DFT results

The ligand transfer F* + SiHCl(CH3)2 → Cl* + SiHF(CH3)2, which hands Cl to a top In atom (originally bonded to 3 O and 3 F) on fluorinated (111) surface of cubic bixbyite In2O3, 3.4 F atoms/nm² (A = 1.78 nm² per surface cell) was studied in r²SCAN+rVV10, where its Cl-In separation at the saddle point (bond formed in the reaction) equals 3.97 Å, its Si-F separation at the saddle point (bond formed in the reaction) equals 1.97 Å, its silicon-chlorine distance in the transition-state geometry, for the bond that breaks equals 2.37 Å, its fluorine-indium distance in the transition-state geometry, for the bond that breaks equals 2.29 Å and its lower bound on the imaginary-mode wavenumber of the transition state equals 170 cm-1.